DFT results

Task: estimate the GW (G0W0@PBE) result for GeSi11 [Pmm2] (+1% uniaxial strain along [010]).
Answer: calculated minimum direct band gap 0.979 eV